N₅Ta₄ (space group I4/m)
functional: DFT (PBEsol)
average volume per atom: 11.0 Å³ per atom

As₃Ga₅Se₃ (space group Pmm2), temperature: 300
functional: Boltzmann equation in r2SCAN
κ_l,avg (300 K, phonon BTE, r2SCAN): 10.15 W/mK
worst-direction phonon thermal conductivity k_ph at 300 K (Boltzmann transport, r2SCAN): 6.38 W/mK
κ_L,max/κ_L,min at 300 K (r2SCAN, BTE): 2.36
mean fractional phonon linewidth at T = 300 K from r²SCAN Boltzmann transport calculations: 0.72 %
proportion of κ_L due to wave-like phonon tunnelling at 300 K (Boltzmann equation, r2SCAN): 0.90 %

hexagonal Pd2Ge (space group P-62m)
functional: r2SCAN+rVV10
shear modulus: 47 GPa
Young modulus: 129 GPa

SrHf4S8 (space group C2/m)
functional: r2SCAN+rVV10
average volume per atom: 24.9 Å³ per atom

rhombohedral FHoO
functional: Boltzmann equation in r2SCAN
proportion of κ_L due to wave-like phonon tunnelling at 300 K (Boltzmann equation, r2SCAN): 5.00 %
κ_L,max/κ_L,min at 300 K (r2SCAN, BTE): 1.47
worst-direction phonon thermal conductivity k_ph at 300 K (Boltzmann transport, r2SCAN): 5.12 W/mK
mean fractional phonon linewidth at T = 300 K from r²SCAN Boltzmann transport calculations: 2.90 %
average κ_L (r2SCAN, 300 K): 6.71 W/mK

Ag₂BeSe₄Si (space group I-4)
functional: HSE06 hybrid DFT
static dielectric constant ε_0: 8.8

MgTe₅Zn₄ (space group P3m1)
functional: r2SCAN+rVV10
lattice contribution to the thermal conductivity at 300 K, maximized over direction (Boltzmann equation, r2SCAN functional): 12.42 W/mK

BaZn2O3 (space group Immm)
functional: ensemble Monte Carlo (on r2SCAN's valleys corrected by HSE06)
peak electron drift velocity: 1.96 10⁷ cm/s
electric field to reach 90% of the maximum electron drift velocity: 330 kV/cm
electron mobility parallel to the electric field (Monte Carlo): 120 cm2/V·s
mean electron energy ⟨E⟩ (F = 300 kV/cm): 0.149 eV
average electron transit velocity for the first 50 nm traveled in a 300 kV/cm field: 1.59 10⁷ cm/s
electron drift velocity under an applied field of 300 kV/cm: 1.65 10⁷ cm/s

zincblende MgTe, temperature: 300
functional: Boltzmann equation in the hybrid HSE06
mean phonon thermal conductivity at 300 K from Boltzmann transport with the HSE06 hybrid functional: 17.63 W/mK
phonon thermal conductivity κ_ph in the direction where it is lowest, from the Boltzmann equation with HSE06 at 300 K: 17.63 W/mK
max-to-min anisotropy ratio of the phonon thermal conductivity at 300 K from HSE06 BTE calculations: 1.00
mean relative phonon linewidth at 300 K (BTE, HSE06): 0.80 %
proportion of lattice thermal conductivity due to interband phonon tunnelling at 300 K (Boltzmann transport, HSE06): 1.00 %

MnPdCr4S8 (space group F-43m)
functional: r2SCAN meta-GGA
maximum local magnetic moment: 4.05 Bohr magnetons
saturation magnetization: 0.69 T
absolute value of the spin polarization at E_F: 100 %
min(E_non-FM) − E_FM: 29 meV per magnetic atom

Ca₈Mn₃N₈ (space group C2/m)
functional: r2SCAN meta-GGA
maximum local magnetic moment: 3.20 Bohr magnetons
saturation magnetization: 0.04 T
absolute value of the spin polarization at E_F: 99 %
min(E_non-FM) − E_FM: -18 meV per magnetic atom

CoPdSn₄ (space group P4/mmm), (101) surface
functional: r2SCAN meta-GGA
γ_surf: 0.65 J/m^2

Ca3Al2O6 (space group I4/mmm)
functional: r2SCAN meta-GGA
lattice contribution to the thermal conductivity at 300 K, maximized over direction (Boltzmann equation, r2SCAN functional): 8.49 W/mK
lattice thermal conductivity enhancement on isotopic purification at 300 K (r2SCAN): 0.39 %

Bi₂Se₃ (space group R-3m)
functional: DEVSIM, from AMSET on HSE06's bands
remark: with a gap too narrow to bar tunnelling
on-state drain current per unit width of the n-channel device: 501 μA/μm

Ga₂Te₅ (space group I4/m)
functional: HSEsol
static dielectric constant ε_0: 23.2

Sc2IrIn (space group Fm-3m)
functional: r2SCAN meta-GGA
incompressibility: 121 GPa

B₂Mg₃Rh₄ (space group P2/m)
functional: r2SCAN meta-GGA
average volume per atom: 13.0 Å³ per atom

STe₄Zn₅ (space group P3m1)
functional: r2SCAN+rVV10
incompressibility: 55 GPa

ThTl₃ (space group Pm-3m), (211) surface
functional: r2SCAN meta-GGA
γ_surf: 0.82 J/m^2

Li2MgHfS4 (space group C2/m)
functional: HSE06 hybrid DFT
theoretical VBM–CBM gap: 2.21 eV

AgCdCuSiTe₄ (space group I-4), temperature: 600, bands: hse06, carriers: electrons, doping: 19
functional: strained cells' stresses (r2SCAN)
longitudinal elastic stiffness given to AMSET: 73 GPa

Mn5GeSi2 (space group Amm2), (011) surface
functional: r2SCAN meta-GGA
γ_surf: 1.66 J/m^2

Cu₃SSe₂ (space group Cmcm)
functional: Boltzmann equation in the hybrid HSE06
proportion of lattice thermal conductivity due to interband phonon tunnelling at 300 K (Boltzmann transport, HSE06): 5.53 %
mean relative phonon linewidth at 300 K (HSE06): 3.3 %

alpha-Bi₂O₅Se (space group Aem2)
functional: HSE06 hybrid DFT
theoretical minimum direct band gap: 4.42 eV
theoretical band gap in the presence of spin-orbit coupling: 3.78 eV
density ρ: 7.24 g/cm^3
energy relative to competing phases: -48 meV per atom

LuNiGa (space group Pnma)
functional: r2SCAN+rVV10
magnetic moment per atom: 0.00 μ_B/atom

CdMg₂S₂Se (space group Cmc2₁)
functional: a fit to the RPA's screening (on r2SCAN's bands)
range-separation parameter of the model dielectric function: 1.19 Å⁻¹

Nb3SBr6Cl (space group P3m1)
functional: r2SCAN+rVV10
theoretical VBM–CBM gap: 0.96 eV

AgBaHoSe₃ (space group Cmcm)
functional: HSE06 hybrid DFT
remark: 4f levels left out
theoretical VBM–CBM gap: 2.03 eV

F₆KRu (space group R-3m)
functional: r2SCAN meta-GGA
formation energy from the elements: -2.38 eV per atom

Ca₃NiSn₃ (space group C2/m)
functional: r2SCAN+rVV10, from the optical spectrum
free-carrier plasma frequency ω_p: 2.86 eV

PPt₅Zn (space group P4/mmm)
functional: r2SCAN meta-GGA
shear modulus: 80 GPa
Young modulus: 216 GPa

Ge₂SSe (space group Pmc2₁)
functional: r2SCAN+D4
formation energy from the elements: -0.25 eV per atom